First-principles data

## pristine Mo(110), inhibitor layer of methoxytrimethylsilane (bound by SiMe3(OMe) → SiC4H11O* + ½ H2), simulation cell cross-section 1.54 nm²
r2SCAN+rVV10 results
remark: this method missed its lab check on layers' densities and losses
ΔE per molecule added, θ = 0 → 0.7 nm⁻²: -1.28 eV
ΔE per molecule added, θ = 0.7 → 1.3 nm⁻²: -1.02 eV
ΔE per molecule added, θ = 1.3 → 2 nm⁻²: -1.37 eV
ΔE per molecule added, θ = 2 → 2.6 nm⁻²: -1.10 eV
ΔE per molecule added, θ = 2.6 → 3.3 nm⁻²: 0.62 eV

## pristine Cu(100), inhibitor layer of (dimethylamino)trimethylsilane (bound by SiMe3(NMe2) → SiC5H14N* + ½ H2), simulation cell cross-section 1.01 nm²
optB88-vdW//r2SCAN+rVV10 results
remark: r2SCAN+rVV10 missed its lab check on layers' densities and losses
ΔE per molecule added, θ = 0 → 1 nm⁻²: -0.24 eV

## clean tantalum (110) surface, ordered monolayer of the carboxylic acid C5H10O2 (R-COOH → RCOO* + ½ H2, R = butyl)
BEEF-vdW on rev-vdW-DF2 geometries results
remark: not checked against measurements; a small difference, which magnifies errors; at one density or more, a carboxylate has bent over, and binds through its carbon too
ΔE<sub>rxn</sub> per additional molecule for a coverage change from 3.72 to 4.35 nm⁻² (exothermic if negative): -4.4 eV
ΔE<sub>rxn</sub> per additional molecule for a coverage change from 4.35 to 5.21 nm⁻² (exothermic if negative): -0.1 eV

## a-SiO<sub>2</sub> slab with 4.1 surface OH per nm², inhibitor layer of bis(dimethylamino)dimethylsilane (bound by SiMe2(NMe2)2 + H* → SiC4H12N* + C2H7N), simulation cell cross-section 1.45 nm²
rev-vdW-DF2//r2SCAN+rVV10 results
remark: r2SCAN+rVV10 missed its lab check on layers' densities and losses; one patch of a glass that a learned potential made; the slab has a lower form
ΔE per molecule added, θ = 0 → 0.7 nm⁻²: -1.40 eV
ΔE per molecule added, θ = 0.7 → 1.4 nm⁻²: -0.66 eV
ΔE per molecule added, θ = 1.4 → 2.1 nm⁻²: -0.98 eV
ΔE per molecule added, θ = 2.1 → 2.8 nm⁻²: -0.34 eV